Computed values

HSE06 hybrid DFT predicts that MoF3 (R-3c) has an enthalpy of formation of -2.56 eV atom⁻¹.

DD-r2SCANH with spin-orbit coupling gives Ag4Hg3Sn2Se9 (#1) a DD-r²SCANH direct–fundamental gap difference Eg,dir − Eg of 0.00 eV.

As measured, Co2MnSn (Fm-3m) has a Curie temperature of 829 K (Heusler). r2SCAN linear response, Monte Carlo predicts that L21 Co2MnSn (transition: Curie) has a Curie temperature from linear response of 941 K.

r2SCAN meta-GGA predicts that orthorhombic NiGe (Pnma) has an enthalpy of formation of -0.27 eV atom⁻¹.